monoclinic CuMnO2
functional: harmonic phonons in HSE06 (with PBEsol+U's Born charges)
mean phonon frequency by HSE06: 346 cm⁻¹
zero-point energy by HSE06: 64.4 meV per atom
lowest phonon among the waves that double the cell (negative if imaginary) by HSE06: 43 cm⁻¹
top of the phonon spectrum by HSE06: 749 cm⁻¹
mean force constant of O by HSE06: 239 N/m
mean frequency of O's phonons by HSE06: 474 cm⁻¹

clinoenstatite-type magnesium metagermanate
functional: harmonic phonons in HSE06 (as a correction to r²SCAN's)
mean phonon frequency by HSE06: 420 cm⁻¹
zero-point energy by HSE06: 78.2 meV per atom
lowest phonon among the waves that double the cell (negative if imaginary) by HSE06: 82 cm⁻¹
top of the phonon spectrum by HSE06: 917 cm⁻¹
root-mean-square displacement of O along one axis at 0 K by HSE06: 0.0533 Å
mean force constant of O by HSE06: 279 N/m

MgZr(BO3)2 (R-3)
functional: harmonic phonons in HSE06 (as a correction to r²SCAN's)
mean phonon frequency by HSE06: 541 cm⁻¹
zero-point energy by HSE06: 100.6 meV per atom
lowest phonon among the waves that double the cell (negative if imaginary) by HSE06: 101 cm⁻¹
highest phonon by HSE06: 1416 cm⁻¹

Cu2ZnGeSe2S2 (Pmn2_1)
functional: harmonic phonons in HSE06 (as a correction to r²SCAN's)
mean phonon frequency by HSE06: 181 cm⁻¹
zero-point energy by HSE06: 33.7 meV per atom
lowest phonon among the waves that double the cell (negative if imaginary) by HSE06: 41 cm⁻¹
top of the phonon spectrum by HSE06: 395 cm⁻¹
root-mean-square displacement of Ge along one axis at 0 K by HSE06: 0.0401 Å
mean force constant of Ge by HSE06: 237 N/m